Calculated properties

[r2SCAN+rVV10] (110) surface of rock salt (Fm-3m) GaN, bare, most stable termination found (remark: not checked against measurements): γ = 2.36 J/m2